DFT results

* TiNi4Zn2Ge (P4/mmm, No. 123): HSE06 DOS near E_F (about ±0.2 eV) 0.330 states/eV per atom
* Ga2Al4As5P (P3m1): GW (G₀W₀@HSE06) theoretical band gap 2.23 eV
* fluorite-type NiSi2, under biaxial strain of +1.5% in the (001) plane, other dimensions fixed: GGA-PBEsol (remark: without LO-TO splitting) top zone-centre optical mode 322 cm-1
* CdZnSi2O6 (P3m1, No. 156): OFR2 (remark: doubtful: the gap is so narrow that the bands may be inverted) CBM effective mass 0.20 mₑ
* Y2Rh5P2 (P4/mmm): GGA-PBEsol (remark: without LO-TO splitting) top zone-centre optical mode 400 cm-1
* Ta2Nb2Cr6CoNi (P2/m, No. 10): MACE-MPA-0 (machine-learned potential) (remark: without LO-TO splitting) top zone-centre optical mode 258 cm-1
* Sn2SSe3 (P-1, No. 2): HSE06+D3(BJ) theoretical direct gap E_g,dir 1.224 eV
* CrCoCuIn (P4/nmm, No. 129): r²SCAN magnetization M 1.07 μ_B/atom